formula  space group  method  hyperbolic spectral bandwidth Δ(ħω) [eV]  average interband ε₂ between 800 and 2500 nm
N4 Nb1 Ti2 Zr1  No. 10  r2SCAN meta-GGA  0.00  31